First-principles data

With r²SCAN, we obtain for Zr28Ti8In9Pb4C20Bi7Te (space group Cm) a net moment of 0.0 μB per atom.
Calculations on 2H-CuInO2 (space group P63/mmc) with HSE yield a net moment of 0.0 μB per atom.
Calculations on Li13Nb16O32 (space group P-3m1) with r²SCAN yield a mean surface energy of the equilibrium shape of 0.57 J/m², a share of the equilibrium shape on its main form of face of 77 %, a flatness of the equilibrium shape of 6.2, an elongation of the equilibrium shape of 1, a sphericity of the equilibrium shape of 0.55 and a formation energy of a 5 nm particle of -2.511 eV per atom.
Calculations on a V(Hg)^{0} center in MgHgTe2 (space group R3m) (Hg-rich chemical potentials) with r2SCAN+rVV10 yield a defect formation energy of 1.8 eV.
With HSE, we obtain for Li6CdGe3Te2Se4S4 (space group C2) a computed band gap of 2.7 eV.
Calculations on Ti2NiAg2 (space group I4/mmm) with r²SCAN (remark: the magnetic order is undecided) yield a net moment of 0.5 μB per atom.
Calculations on the (100) surface of Cs2AuH2 (space group I4/mmm) with r2SCAN+rVV10 yield a surface energy of 0.2 J/m².
With HSE, we obtain for Li3SrCaPN4 (space group P21) a computed least direct gap of 3.75 eV and a computed band gap with spin-orbit coupling of 3.69 eV.